r²SCAN+U+rVV10 run on Mn5SnCl12 [C2/m] finished: opposite-spin valence band edge below the VBM = 0.08 eV, opposite-spin conduction band edge above the CBM = 0.27 eV